We ran r²SCAN with spin-orbit coupling on cadmium beryllium telluride (Cd4BeTe5) (Imm2) and found that its r2SCAN Rashba coefficient α_R at the CBM is 0.12 eV Å, its uniaxial spin fraction at the CB edge (r2SCAN) is 93 %, its overall weight of one spin axis in the CB-edge spin texture with the r2SCAN meta-GGA is 93 % and its ΔE_valley (VBM, r2SCAN) is 0.000 meV.